Benchmark for Fe4Nb4Si7 (I4/mmm)

Lattice constant a. Measurements give 12.652 Å (Zr4Co4Ge7 type). Calculations give 12.63 Å with GGA-PBE.

Lattice constant c. Experiment gives 4.981 Å (Zr4Co4Ge7 type). Calculations give 4.986 Å with GGA-PBE.